DFT results

HfF2* → HfF* + F* on Hf/N-terminated HfN(100) by harmonic transition-state theory on r2SCAN+rVV10//rev-vdW-DF2 (remark: the same calculation in rev-vdW-DF2 missed its lab check on barriers) => log10 k_f(200 °C) in s⁻¹ -5.6, log10 k_f(300 °C) in s⁻¹ -2.4, log10 k_f(400 °C) in s⁻¹ -0.1, log10(k_rev/s⁻¹) at 300 °C, per site at unit coverages 4.1
the reaction AlClI3* → AlI3* + Cl* on Al-terminated D023-ZrAl3(110) by harmonic transition-state theory on optB88-vdW//rev-vdW-DF2 (remark: the same calculation in rev-vdW-DF2 missed its lab check on barriers; an earlier saddle may be higher) => log10 k_f(200 °C) in s⁻¹ 5.2, log10 k_f(300 °C) in s⁻¹ 6.5, log10 k_f(400 °C) in s⁻¹ 7.4, log10(k_rev/s⁻¹) at 300 °C, per site at unit coverages -1.9
conversion of adsorbed 1,3-cyclohexadiene into cyclo[CH2CHCHCHCHCH]* and H* on Ir(111) precovered with 6.8 Cl/nm², 1.03 nm² cell, chd: 1,3-cyclohexadiene by harmonic transition-state theory on RPBE//rev-vdW-DF2 (remark: the barrier may be too high, as the path starts above the reactants' lowest state; the layer rearranges into a higher form than its reference, and a lower one may exist; may be too fast, as any rise to the separated fragments isn't counted; the reactant is unbound in this method, so this means little) => log10 k_f(200 °C) in s⁻¹ 6.4, log10 k_f(300 °C) in s⁻¹ 7.6, log10 k_f(400 °C) in s⁻¹ 8.4
dissociation of adsorbed CH3CH2I into adsorbed CH2CH2I and H on Mo(110) at an EtCp precoverage of 2.3 nm⁻², in-plane cell area 1.75 nm² by harmonic transition-state theory on optB88-vdW//rev-vdW-DF2 (remark: the same calculation in rev-vdW-DF2 missed its lab check on clean surfaces' barriers; the path may rise further; only an estimate, as no saddle converged; may be too fast, as any rise to the separated fragments isn't counted; a reactant or product has no intact minimum; further bonds break past the saddle) => log10 k_f(200 °C) in s⁻¹ 8.9, log10 k_f(300 °C) in s⁻¹ 9.4, log10 k_f(400 °C) in s⁻¹ 9.8
reaction Ni(CH2CHCH2)(Cp)* → Ni(Cp)* + CH2CHCH2* on Al/Ni-terminated NiAl(110) precovered with 5.3 CH3 per nm², in-plane cell area 0.94 nm² by harmonic transition-state theory on RPBE//rev-vdW-DF2 (remark: DFT didn't follow the whole path; may be too fast, as any rise to the separated fragments isn't counted; the reactant is unbound in this method, so this means little) => log10 k_f(200 °C) in s⁻¹ -5.2, log10 k_f(300 °C) in s⁻¹ -2.0, log10 k_f(400 °C) in s⁻¹ 0.2
the reaction Rh(CH2CHCH2)3* → Rh(CH2CHCH2)2* + CH2CHCH2* on Rh(111) precovered with 10.2 O per nm², 1.57 nm² cell by harmonic transition-state theory on RPBE//rev-vdW-DF2 (remark: an adsorbed state may be short-lived; the path may rise further; only an estimate, as no saddle converged; may be too fast, as any rise to the separated fragments isn't counted; the reactant is unbound in this method, so this means little) => log10 k_f(200 °C) in s⁻¹ 8.7, log10 k_f(300 °C) in s⁻¹ 9.4, log10 k_f(400 °C) in s⁻¹ 9.9
Br loss from WBr5* to give WBr4* and Br* on the Si-terminated (112) facet of tetragonal-phase WSi2 already carrying 7.2 H adatoms per nm², in-plane cell area 1.24 nm² by harmonic transition-state theory on rev-vdW-DF2 (remark: this method missed its lab check on clean surfaces' barriers; the layer rearranges into a higher form than its reference, and a lower one may exist; may be too fast, as any rise to the separated fragments isn't counted) => log10 k_f(200 °C) in s⁻¹ 12.6, log10 k_f(300 °C) in s⁻¹ 12.6, log10 k_f(400 °C) in s⁻¹ 12.5
reaction Ru(Me-amd)2(CO)2* + O* → Ru(Me-amd)(CO)2* + CH3NC(CH3)(O)NCH3* on Ru(10-15) precovered with 5.9 O per nm², 1.69 nm² cell, Me-amd: N,N'-dimethylacetamidinate by harmonic transition-state theory on r2SCAN+rVV10//rev-vdW-DF2 (remark: the same calculation in rev-vdW-DF2 missed its lab check on clean surfaces' barriers; the layer rearranges into a higher form than its reference, and a lower one may exist; the search may have missed a lower arrangement of the layer; the path's real top is probably higher; only an estimate, as no saddle converged; may be too fast, as any rise to the separated fragments isn't counted) => common logarithm of the rate constant of the forward reaction in s⁻¹ per site, at 200 °C and unit coverages -2.1, common logarithm of the rate constant of the forward reaction in s⁻¹ per site, at 300 °C and unit coverages 0.3, common logarithm of the rate constant of the forward reaction in s⁻¹ per site, at 400 °C and unit coverages 2.0